DFT results

monoclinic HfO2 [P21/c], C on O's site next to interstitial H, charge 0, spin 1/2, on the O site with 3 Hf at a mean 2.08 Å, about C1 symmetry, nucleus: O with 3 Hf at 2.05 to 2.13 Å, 2.86 Å from the atom with the most spin; r²SCAN on HSE06 geometries (remark: this charge is never the stable one); quadrupole coupling eQVzz/h of ¹⁷O: -0.64 MHz; net spin on the atom (in its Voronoi cell): 0.036 electrons
fluorine interstitial defect in a-Ga-Zn-O, Ga/Zn = 1/5, at a site where it rests at charge -1 as a fluoride ion, with F bonded to Zn at 1.98 Å, Zn at 2.14 Å, Zn at 2.49 Å, Fermi level at the conduction band minimum, against ½F2; HSE06 (relaxed in HSE06) (remark: a learned potential made the glass; not checked against measurements; one site in one model); formation energy (charge -1): -3.62 eV
PhSH adsorbed on diamond(100)-(2×1), with one H on each dimer atom, coverage 0.99 per nm², intact; ωB97M-V//r²SCAN+rVV10 (remark: not checked against measurements); adsorption energy (negative if bound): -0.63 eV
pair of neutral Rh and Cs atoms in vacuum, lowest electronic state found, spin-unrestricted; scalar-relativistic ωB97M-V (remark: unlike r2SCAN's); net number of unpaired spins (0.7 Å apart): 2
CH2C(O)CHC(CH2)O* → CH2C(O)CHCO* + CH2* on Ni(111); RPBE//rev-vdW-DF2 (remark: not checked against measurements); reaction energy (each species adsorbed separately): 0.43 eV
InGaZnO4 [P2/m], aluminum-tin pair (Al_{Ga}–Sn_{In}), Ga and Zn ordered in rows, charge +1, on the In site with 6 O at 2.17 to 2.23 Å, atom: Al with 5 O at 1.80 to 2.05 Å, part of the defect; PBEsol ΔSCF on r²SCAN geometries (remark: such values missed their lab check, which had only other elements); core-level Al 2p binding-energy shift (relative to Al on Ga's site at charge 0): 0.31 eV
reaction NbCp(CO)4(g) + 16/3 SiH2Cl2(g) → NbSi2(s) + 10/3 SiHCl3(g) + 5/3 CH3CCH(g) + 4 CO(g) + 5/2 H2(g) + 2/3 HCl(g); optB88-vdW//rev-vdW-DF2 (remark: this method missed its lab check, putting depositions too far uphill); electronic reaction energy: 4.85 eV; reaction free energy with each gas at 1 bar (200 °C): 0.83 eV; reaction free energy with each gas at 1 bar (300 °C): 0.06 eV; reaction free energy with each gas at 1 bar (400 °C): -0.71 eV
C14 YOs2 [P63/mmc], r2SCAN structure; HSE06; ballistic conductance per area (across the (0001) plane): 0.674 ×10¹⁵ S/m²; ballistic conductance per area (across the (10-10) plane): 0.531 ×10¹⁵ S/m²; ballistic conductance per area (across the (11-20) plane): 0.541 ×10¹⁵ S/m²; ballistic conductance per area (across the (10-11) plane): 0.611 ×10¹⁵ S/m²
β-Ga2O3 (C2/m) with Sn on 8.33% of the Ga sites (3.2×10²¹ cm⁻³), periodic array of neutral dopants, site beside 6 O, at the undoped r2SCAN lattice, site symmetry m, no spin-orbit coupling; TASK on r²SCAN geometries (remark: not checked against measurements; the Fermi level is uncertain); Fermi level above the conduction band edge: 1.737 eV
Al2O3 on Si(001), Al atom (bonded to 5 O at 1.79 to 1.98 Å; 7.0 Å into the amorphous Al2O3 from the interface) in a stack; PBEsol ΔSCF on HSE06 geometries (remark: atoms' shifts narrowly missed their lab check; one small model of the interface; the frozen core made Al's shifts 12% off in test molecules); core-level Al 2p binding-energy shift (relative to the mean line inside the amorphous Al2O3): 0.40 eV; initial-state part of the Al 2p shift (relative to the mean line inside the amorphous Al2O3): 0.43 eV; final-state (screening) part of the Al 2p shift (relative to the mean line inside the amorphous Al2O3): -0.03 eV
dissociative ionization of gas-phase CBr3I by electron impact to give CBr3⁺ + I + 2e⁻; PBE0-D3(BJ)//ωB97X-D3(BJ); thermochemical threshold energy at 0 K: 9.38 eV
amorphous Ga-Zn-O with Ga:Zn = 1:1, Zn atom (bonded to 5 O; 3.91 Å from the defect) at an O vacancy holding one H (charge -1; as H on metal; the missing O was bonded to 2 Ga and 2 Zn; nearest metals Ga at 1.5 Å, Ga at 1.6 Å, Zn at 1.9 Å, Zn at 2.4 Å and Zn at 2.9 Å); r2SCAN (remark: such values missed their lab check; a learned potential made the glass; metals trap two of the electrons, and in HSE06 such forms are almost never as stable as charge +1; the sign means little, as η is near 1); quadrupole coupling C_Q of ⁶⁷Zn: -13.9 MHz; field-gradient asymmetry η: 0.99